Simulation summary

transition-state theory on r²SCAN+rVV10 (no better than guessing on published processes) gives the initial uptake of HfCl4 after the inhibitor butylphosphonic acid (100 Pa; a layer with a one-molecule gap in each cell wherever it stays) on TiN(111) bearing a full monolayer of O on the next N sites, one third of them capped with H, vs. amorphous SiO2 at 4.1 OH/nm² (precursor at 10 Pa) (remark: this method missed its lab check on sticking probabilities; first steps on ideal surfaces, not a film's selectivity; one patch of a glass that a learned potential made; the slab has a lower form; this approach missed its lab check on selectivity; uptake on SiO2 may be too high; uptake on oxidised TiN is rough) an orders of magnitude in uptake-rate ratio, oxidized TiN over SiO2, at 150 °C of 0.0, an orders of magnitude in uptake-rate ratio, oxidized TiN over SiO2, at 250 °C of 0.0 and an orders of magnitude in uptake-rate ratio, oxidized TiN over SiO2, at 350 °C of 0.0.